Measurements on unstrained Sb (amorphous) find a band gap of 0.1 eV. HSE06+D3(BJ) gives gray antimony (Sb) (+1.5% shear deformation between [112̄0] and [0001]) a calculated bandgap energy of 0.00 eV.

v2-sregTM predicts that trigonal CuCo₃Au₃In₃ (P3m1, #156) has a calculated bandgap energy of 0.00 eV.

hybrid DFT (HSE06) gives ScAgIn2 (Fm-3m) a calculated bandgap energy of 0.00 eV.

hybrid DFT (HSE06) gives tetragonal Sr₄ZnCdSi₄O₂S₁₂ (P4̄, #81) (+1% [100] uniaxial strain) a calculated bandgap energy of 4.33 eV.

DFT (r2SCAN) gives InCuSn8 (C222) (on the lattice of CuAuSn8) a calculated bandgap energy of 0.00 eV.

Experimentally, unstrained HfSiO4 (amorphous) has a band gap of 6.0 eV. GAM predicts that HfSiO4 (I41/amd) (+1% uniaxial strain along [001]) has a calculated bandgap energy of 5.24 eV.

hybrid DFT (HSE06) gives SnFeH (Pmma) a calculated bandgap energy of 0.00 eV.

SCAN0 predicts that trigonal Sn₂PtS₃Se₃ (P3m1, #156) (under biaxial strain of +1.6% in the (0001) plane) has a calculated bandgap energy of 1.68 eV.